DFT results

Formula & Symmetry & System & Method & Result \\
\hline
inverse perovskite InSc3N & - & -2.4% uniaxial strain along [110] & PET-OMat-S (machine-learned potential) & elastic strain energy 6.788 meV atom⁻¹; σ (uniaxial, tension positive) -5.177 GPa \\
ordered Sc0.5In0.5N & R-3m & +2.4% biaxial strain in the (0001) plane, other dimensions held & PET-OMAD-S (machine-learned potential) & elastic strain energy 18.59 meV atom⁻¹; mean biaxial stress (tension positive) 10.17 GPa \\
wurtzite cadmium selenide & - & -1% uniaxial strain along [1-100] & bond-order (force field) & elastic strain energy 0.518 meV atom⁻¹; σ (uniaxial, tension positive) -0.608 GPa \\
AlGa2Te3 & C2/m & +2.4% uniaxial strain along [010] & PET-OMat-S+D3(BJ) (machine-learned potential) & elastic strain energy 3.011 meV atom⁻¹; σ (uniaxial, tension positive) 1.313 GPa \\
trigonal selenium & - & +3% uniaxial strain along [0001] & rVV10 & elastic strain energy 4.407 meV atom⁻¹; σ (uniaxial, tension positive) 1.816 GPa \\
ZnHgSeS & Cc & -1.2% uniaxial strain along [010] & MACE-MPA-0 (machine-learned potential) & elastic strain energy 0.588 meV atom⁻¹; σ (uniaxial, tension positive) -0.626 GPa \\
orthorhombic lanthanum gallate & Pnma & +3% shear strain between [001] and [010] & r2SCAN meta-GGA & elastic strain energy 3.468 meV atom⁻¹; shear stress 3.131 GPa \\
Al2PSb & Pmc21 & +2.4% uniaxial strain along [001] & r2SCAN+D3(BJ)-ATM & elastic strain energy 5.980 meV atom⁻¹; σ (uniaxial, tension positive) 3.268 GPa \\